Calculated properties

We ran vdW-DF on Se at the N position (Se_{N}) in TaMoN (space group P4/nmm, #129) (dopant: Se, 25%) and found that its density of states within about 0.4 eV of the Fermi level is 0.332 states/eV per atom.
We ran r²SCAN+SOC on a neutral Si vacancy (V_{Si}) in ZrPtSi (space group P6_3mc, #186) (36-atom host supercell, chemical potentials taken from the elemental phases) (remark: doubtful: it includes the strain energy of another functional's geometry) and found that its defect formation energy is 2.79 eV.
When O at the C position (O_{C}) in SrMo2Si2C (space group P4/mmm, #123) (1-in-4 replacement) is calculated with HSE06, the substitution energy is -2.58 eV.
When the (10-10) CdCo2F6 surface (space group P-31m, #162) (13.4 Å thick film) is calculated with r2SCAN (remark: doubtful: the cell isn't fully relaxed), the largest spin moment on one atom is 2.695 μB.